According to HSE06 on r2SCAN geometries, an O atom (bonded to 1 Ga and 3 Zn; 3.85 Å from the defect) at interstitial H (charge -1; as a hydroxyl; nearest metals Zn at 2.5 Å, Zn at 2.5 Å, Zn at 2.6 Å, Zn at 2.6 Å and Zn at 3.1 Å) in amorphous Ga-Zn oxide (Ga:Zn = 1:5) (remark: such values missed their lab check; a learned potential made the glass; metals trap two of the electrons, and in HSE06 such forms are almost never as stable as charge +1; includes a lasting rearrangement of the glass) has an electric quadrupole coupling constant C_Q of the O-17 nucleus of 3.87 MHz. At the HSE06 on r2SCAN geometries level, an O atom (bonded to 2 In and 1 Zn; 3.11 Å from the defect) at an O vacancy holding two H (charge 0; as two H on metals; the missing O was bonded to 4 In; nearest metals In at 2.1 Å, In at 2.2 Å, In at 2.6 Å, In at 2.6 Å and In at 3.3 Å) in amorphous indium gallium zinc oxide with an atomic ratio of In:Ga:Zn = 4:2:3 (remark: such values missed their lab check; a learned potential made the glass) shows an electric quadrupole coupling constant C_Q of the O-17 nucleus of 5.92 MHz. At the HSE06 on r2SCAN geometries level, an O atom (bonded to 2 Ga and 1 Zn; 2.62 Å from the defect) at interstitial H (charge -1; as H on metal; nearest metals Ga at 1.7 Å, Ga at 2.0 Å, Zn at 2.9 Å, Ga at 2.9 Å and Ga at 3.4 Å) in low-density amorphous InGaZnO4 (5.53 g/cm³) (remark: such values missed their lab check; a learned potential made the glass; usually not the lowest form at this charge; includes a lasting rearrangement of the glass) shows an electric quadrupole coupling constant C_Q of the O-17 nucleus of 4.89 MHz. At the LAK on r2SCAN geometries level, an O atom (bonded to 1 In and 2 Ga; 3.43 Å from the defect) at an O vacancy holding two H (charge +2; as one H on metal and a hydroxyl; the missing O was bonded to 3 Ga; nearest metals Ga at 1.8 Å, Ga at 2.4 Å, Ga at 2.8 Å, Ga at 2.9 Å and Ga at 3.1 Å) in amorphous indium gallium zinc oxide with an atomic ratio of In:Ga:Zn = 1:4:1 (remark: such values missed their lab check; a learned potential made the glass; the sign means little, as η is near 1) shows an electric quadrupole coupling constant C_Q of the O-17 nucleus of 4.13 MHz. According to DFT (r2SCAN), an O atom (bonded to 4 In; 2.97 Å from the defect) at an O vacancy (charge 0; the missing O was bonded to 3 In; nearest metals In at 1.3 Å, In at 2.2 Å, In at 3.0 Å, Zn at 3.3 Å and In at 3.3 Å) in amorphous indium gallium zinc oxide with an atomic ratio of In:Ga:Zn = 5:1:6 (remark: such values missed their lab check; a learned potential made the glass; includes a lasting rearrangement of the glass) has an electric quadrupole coupling constant C_Q of the O-17 nucleus of -1.64 MHz and a η (EFG) of 0.12. At the DFT (r2SCAN) level, an O atom (bonded to 3 Ga; 2.98 Å from the defect) at an O vacancy (charge 0; the missing O was bonded to 3 Ga; nearest metals Ga at 1.3 Å, Ga at 1.7 Å, Ga at 2.4 Å, Ga at 3.3 Å and Ga at 3.7 Å) in amorphous form of Ga2O3 (remark: such values missed their lab check; a learned potential made the glass) shows an electric quadrupole coupling constant C_Q of the O-17 nucleus of 6.06 MHz and a η (EFG) of 0.05. At the DFT (r2SCAN) level, an O atom (bonded to 1 In, 1 Ga and 2 Zn at 1.89 to 2.48 Å) in amorphous indium gallium zinc oxide with an atomic ratio of In:Ga:Zn = 1:3:6 (quenched structure 4, no defects) (remark: such values missed their lab check; a learned potential made the glass; the sign means little, as η is near 1) shows an electric quadrupole coupling constant C_Q of the O-17 nucleus of -4.22 MHz and a η (EFG) of 0.92. According to HSE06 on r2SCAN geometries, an O atom (bonded to 4 In; 2.80 Å from the defect) at an O vacancy holding two H (charge 0; as two H on metals; the missing O was bonded to 2 In and 1 Ga; nearest metals Ga at 1.9 Å, In at 2.1 Å, In at 2.2 Å, Ga at 3.6 Å and In at 3.7 Å) in amorphous In-Ga oxide (In:Ga = 1:1) (remark: such values missed their lab check; a learned potential made the glass) has an electric quadrupole coupling constant C_Q of the O-17 nucleus of -3.60 MHz. According to LAK on r2SCAN geometries, an O atom (bonded to 4 In at 2.11 to 2.27 Å) in amorphous indium gallium zinc oxide with an atomic ratio of In:Ga:Zn = 2:1:1 (quenched structure 2, no defects) (remark: such values missed their lab check; a learned potential made the glass) has an electric quadrupole coupling constant C_Q of the O-17 nucleus of -2.30 MHz. According to LAK on r2SCAN geometries, an O atom (bonded to 1 In, 1 Ga and 2 Zn; 3.51 Å from the defect) at interstitial H (charge +1; as a hydroxyl; nearest metals Zn at 2.3 Å, Zn at 2.4 Å, In at 2.6 Å, In at 2.6 Å and In at 2.8 Å) in amorphous indium gallium zinc oxide with an atomic ratio of In:Ga:Zn = 3:1:2 (remark: such values missed their lab check; a learned potential made the glass) has an electric quadrupole coupling constant C_Q of the O-17 nucleus of -2.36 MHz. According to HSE06 on r2SCAN geometries, an O atom (bonded to 3 Ga; 3.96 Å from the defect) at interstitial H (charge -1; as a hydroxyl; nearest metals Ga at 2.5 Å, In at 2.6 Å, Ga at 2.7 Å, Ga at 3.0 Å and Ga at 3.1 Å) in a-InGaO (In:Ga = 1:5) (remark: such values missed their lab check; a learned potential made the glass; metals trap two of the electrons, and in HSE06 such forms are almost never as stable as charge +1) has an electric quadrupole coupling constant C_Q of the O-17 nucleus of 6.93 MHz. According to LAK on r2SCAN geometries, an O atom (bonded to 1 Ga and 3 Zn; 2.54 Å from the defect) at an O vacancy (charge +2; the missing O was bonded to 1 In and 3 Zn; nearest metals Zn at 2.4 Å, Zn at 2.4 Å, Zn at 2.4 Å, In at 2.6 Å and Zn at 3.1 Å) in amorphous In-Ga-Zn oxide (In:Ga:Zn = 1:1:4) (remark: such values missed their lab check; a learned potential made the glass; includes a lasting rearrangement of the glass) has an electric quadrupole coupling constant C_Q of the O-17 nucleus of 1.33 MHz.